DFT results

We ran DFT (PBEsol) on the (110) surface plane of Cs1 H1 Se1 in P2_1/m, monoclinic (10.8 Å thick film) and found that its computed band gap is 2.67 eV.
We ran HSE06 hybrid DFT on the (11-20) surface of TaCu2 in P6/mmm (10.5 Å film) and found that its work function is 5.04 eV.
When the (101) surface plane of Ca5 Ga1 Zn4 in P4/mmm, tetragonal (10.6 Å thick film) is calculated with N12, the work function is 2.83 eV.
When Cs1 Hg2 Rb1 in P-1, triclinic is calculated with r2SCAN meta-GGA, the volume is 45.8 Å³/atom.
When the point defect Ga_Al in Al1 Co2 Ge1 in Fm-3m, cubic (substitution level 1/8) is calculated with HSE06 hybrid DFT (remark: doubtful: it includes the strain energy of another functional's geometry), the substitution energy is 0.86 eV.
When orthorhombic CuGeO3 in Pmma is calculated with r²SCAN+D3(BJ), the formation energy is -1.39 eV/atom.
When Cu3 Mo1 O12 W3 Y1 in R-3, rhombohedral is calculated with MACE-MPA-0 (machine-learned potential), the highest zone-centre vibration of the computed cell is 532.6 cm⁻¹ and the energy of mixing from YW4Cu3O12 and YMo4Cu3O12 in the Im-3 structure is -18.84 meV/atom.
When the point defect Mo_Ti in MoSi2-type Ti2Pd in I4/mmm, tetragonal (substitution level 1/18) is calculated with SCAN+rVV10 (remark: doubtful: it includes the strain energy of another functional's geometry), the substitution energy is 1.17 eV.